bilayer WS2 (0° twist, sliding from AbA BcB to AbA CaC) (2 GPa out-of-plane compression, bottom-to-top site notation, anions capitalized) was studied in r2SCAN+rVV10 (remark: this method missed its lab check), where its width of a shear stacking boundary according to the Frenkel-Kontorova model equals 3.39 nm.